Calculations on Si: silicon with 1 As and 1 C added, and 3 Si removed, structure 4031ce with PBEsol yield an energy relative to the initial configuration of -0.44 eV.